Simulation summary

1. Ba₂YInSe₅ (Cmc2₁): DFT-r2SCAN enthalpy of formation -1.93 eV atom⁻¹
2. empressite (AgTe): revTPSS (remark: it relaxed far from the starting structure) enthalpy of formation 0.00 eV atom⁻¹
3. scacchite (MnCl₂): revPBE enthalpy of formation -1.11 eV atom⁻¹; vs lab value: formation enthalpy -113 kcal/mol (298 K)
4. BaHgS₂ (Pmc2₁): DFT-PBE computed band-gap energy 1.20 eV
5. B1 RbI: DFT-PBEsol enthalpy of formation -1.48 eV atom⁻¹; vs lab value: formation enthalpy -328.4 kJ/mol (298 K)
6. half-Heusler TiNiSb: vdW-DF2 net magnetization 0.00 μB/atom
7. K₂Mo₃O₁₀ (C2/c): r2SCANh (remark: of the electrons alone, at long wavelengths) refr. index 1.74, linear birefringence 0.0798
8. Rb2CuCl4 (Cmce): vdW-DF3-opt2 C33 30.1 GPa, C44 15.0 GPa, C66 4.4 GPa